Calculated properties

zinc-blende GaAs (space group F-43m), Sn on Ga's site next to a vacancy of Ga, charge 0, spin 1, about Cs symmetry, nucleus: As with 4 Ga at 2.45 to 2.47 Å, 7.87 Å from the atom with the most spin, mean of 2 alike
functional: r2SCAN on HSE06 geometries
remark: probably depends on the cell's size; the isotropic part lacks core polarization; in a test radical the isotropic part was over 25% off the all-electron value
A_iso(⁷⁵As): 7.59 MHz
⁷⁵As anisotropic hyperfine constant b (A∥ = a + 2b): 8.25 MHz